DFT results

Task: estimate the TPSS result for In2Al2AsSb3 in P-4m2, tetragonal (remark: doubtful: the gap is so narrow that the bands may be inverted).
Answer: mean electron mass 0.03 m_e